DFT results

At the Stillinger-Weber (force field) level, CdHg2ZnTe4 [I-4] (remark: without LO-TO splitting) shows a highest-frequency Γ mode without LO–TO splitting of 251 cm-1.

At the vdW-DF-C09 level, CsIrF6 [R-3m] (+0.75% uniaxial strain along [0001]) shows a magnetic moment of 0.25 μB per atom.

According to HSE06, FeMgSc2 [P4/mmm] (+2% biaxial strain in the (001) plane) has a cell volume per atom of 19.7 Å^3/atom.

According to PBEsol, Pb3Si2Sn5 [Imm2] has a cell volume per atom of 33.3 Å^3/atom.

According to LDA, C4H10F4PbS2 [P21/c] (remark: doubtful) has a hole effective mass m_h* harmonically averaged over directions of 5.271 m_e.

At the PET-OMat-S (machine-learned potential) level, Fe2CoNiB4 [Pm] (Pm order) shows an energy relative to the ordered Amm2 structure of -3.147 meV per atom.

According to SevenNet-0 (machine-learned potential), Fe5GaZn2 [P4/mmm] has a lowest zone-center optical phonon frequency (negative if imaginary) of 68.78 cm-1.

According to LDA, CoMgTi2 [F-43m] (on the lattice of Mn2CoMg) has an electronic density of states near the Fermi level (within about 0.2 eV) of 1.590 states/eV per atom, a Fermi-surface average of v_F of 1.650 10⁵ m/s, a maximum local spin moment of 0.000 μB and a spin polarization ratio near the Fermi energy of 47.38 %.

According to PBEsol, Co2GaMg2 [Immm] has a cell volume per atom of 14.9 Å^3/atom.

At the SCAN level, rubidium lead bromide (RbPbBr3) [Pnma] (on the lattice of CsPbBr3) shows a m_e* of 0.65 m_e.

At the LDA level, bismuth-IV (-1.5% biaxial strain in the (010) plane) shows an electronic density of states near the Fermi level (within about 0.2 eV) of 0.537 states/eV per atom.

At the r²SCAN+SOC level, SrMoS3 [Pm-3m] shows a cell volume per atom of 21.5 Å^3/atom.

According to PET-OMat-S (machine-learned potential), AlNi4Si3Y2 [P-4m2] has a B_0 of 131 GPa.

At the HISS level, In3Pd2PtZr3 [P-62m] shows a calculated VBM–CBM gap of 0.00 eV.

According to PBEsol, Ac2Br2SeTe [P-3m1] (remark: without LO-TO splitting) has a highest-frequency Γ mode without LO–TO splitting of 185 cm-1.

According to PBEsol, CuHfRu2 [P4/mmm] (at 4 GPa) has a calculated VBM–CBM gap of 0.00 eV.